{"formula": "LaNiB3O7", "sg": "#67", "xc": "HSE06 hybrid DFT", "maximum absolute site-projected moment within Ni spheres [Bohr magnetons]": 1.69}